Task: estimate the r²SCAN result for diffusion of the interstitial H along the Σ7 (321)[-111] symmetric tilt grain boundary in CsCl-type NiAl (remark: not checked against measurements).
Answer: defect segregation energy with respect to bulk NiAl (negative = bound) -0.54 eV

Q: What does rev-vdW-DF2 give for 6L MoS₂ (AbA/CaC/AbA/BcB/CaC/AbA) (stacking order: bottom → top, anions: uppercase) (remark: not checked against measurements; this method probably binds layers somewhat too strongly)?
A: The interlayer E_bind (per interface) is 22.66 meV Å⁻².

Task: estimate the G₀W₀@r²SCAN + r²SCAN relaxation energies result for interstitial Pt in ferroelectric LiNbO3 in R3c (remark: a lower state may be missing; spin-orbit coupling matters here, and is left out; less sure for a partly filled d or f shell; an unsure finite-size correction; the host's gap is unsure; the guest may have taken a host atom's site; not converged with the cell's size; not checked against measurements).
Answer: (5+/4+) transition level above the valence band 0.79 eV and (4+/2+) transition level above the valence band 3.36 eV

Q: What does HISS give for the Al_N defect in w-AlN (μ_tot(q = 0) = 2 μB, μ_tot(q = -1) = 1 μB) (remark: this method missed its lab check)?
A: The (0/1−) acceptor level above the valence band is 4.57 eV and the (0/1−) acceptor level below the conduction band is 2.04 eV.

Q: What does r²SCAN give for an O atom (bonded to 4 In at 2.17 to 2.32 Å) in am-In₂O₃ (melt-quench model no. 5, without defects) (remark: such values missed their lab check; a learned potential made the glass)?
A: The ¹⁷O quadrupolar coupling constant C_Q is 1.88 MHz and the quadrupolar asymmetry parameter η_Q is 0.55.

Q: What does ωB97M-V/SMD//B3LYP-D4 with 12 explicit outer waters give for [ZnI₂(H₂O)₂](aq) (four-coordinate tetrahedral, total spin 0)?
A: The total IAO charge of the explicit outer hydration shell is 0.27 e.

Q: What does PBEsol on HSE06 geometries give for the (S_O–Fᵢ) defect complex in alpha-quartz SiO₂ in P3₂21, No. 154 (charge 0, spin 1/2, about C1 symmetry, nucleus: S with 1 Si at 2.09 Å, part of the defect and with the most spin)?
A: The C_Q(³³S) is -36.3 MHz and the Voronoi spin population of the atom is 0.768 electrons.

Task: estimate the RPBE result for diffusion of the interstitial N along the Σ11 (113)[1-10] symmetric tilt grain boundary in L12 Al3Sc (remark: not checked against measurements).
Answer: defect segregation energy with respect to bulk Al₃Sc (negative = bound) -0.57 eV

Q: What does GGA-PBEsol give for the band of the wag of CH2 bonded to C and Ru (the lower in wavenumber of 2 such; one mode per cell) at the reacting site after the step Ru(dmbd)(CO)3 → Ru(dmbd)(CO)2* + CO* (dmbd = 2,3-dimethylbutadiene) on pristine Mo(110) (1.1 nm² surface cell) (remark: not checked against measurements; the product may have lower forms)?
A: The surface-normal component of the infrared intensity per cell is 0.0 km/mol.

Task: estimate the PBEsol on r²SCAN geometries result for one Ni interstitial in FSG (SiOF) with 7% F (E_F halfway between the valence and conduction band edges) (remark: not checked against measurements; the glass is a bond-switching model).
Answer: thermodynamically stable charge state 1 e

Q: What does r²SCAN give for an O atom (bonded to 3 In and 1 Ga at 1.87 to 2.39 Å) in a-InGaZnO (In:Ga:Zn = 5:1:6) (melt-quench model no. 7, without defects) (remark: such values missed their lab check; a learned potential made the glass)?
A: The ¹⁷O quadrupolar coupling constant C_Q is 2.73 MHz and the quadrupolar asymmetry parameter η_Q is 0.76.

Q: What does LAK on r²SCAN geometries give for a Ga atom (bonded to 5 O; 2.76 Å from the defect) at interstitial H (charge -1; as a hydroxyl; nearest metals Ga at 2.4 Å, Ga at 2.5 Å, Ga at 2.8 Å, Ga at 3.0 Å and Ga at 3.0 Å) in am-Ga₂O₃ (remark: such values missed their lab check; a learned potential made the glass; metals trap two of the electrons; includes a lasting rearrangement of the glass)?
A: The C_Q(⁷¹Ga) is -6.9 MHz.

Q: What does RPBE//rev-vdW-DF2 give for an adlayer of AlCl on Al-terminated Ni2Al3(10-11) (1.21 nm² cell) (remark: not checked against measurements; lies above a mixture of thinner and denser layers in rev-vdW-DF2)?
A: The integral adsorption energy per adsorbate at 4.1 nm⁻² (negative if bound) is -1.73 eV.

Task: estimate the RPBE//rev-vdW-DF2 result for the reaction Ru(Me-amd)2(CO)2* → Ru(Me-amd)2(CO)* + CO* on Al-terminated RuAl(100) precovered with 4.3 C2H5 per nm² (1.61 nm² cell, Me-amd: N,N'-dimethylacetamidinate).
Answer: TS energy vs. gas-phase reactant 5.47 eV

Q: What does GGA-PBEsol give for cadmium-doped ZnS, hexagonal BN-like polymorph with planarity enforced, 33.3% cation-site doping (zero pressure, one Zn₃₂Cd₁₆S₄₈ SQS) (remark: not checked against measurements)?
A: The relative energy (wurtzite phase = 0) is 286.8 meV per formula unit.

Task: estimate the CCSD(T)//ωB97X-D3(BJ) result for the gas-phase reaction SnCl₃I + HI → SnCl₂I₂ + HCl.
Answer: enthalpy of reaction at 298 K -24.2 kJ mol⁻¹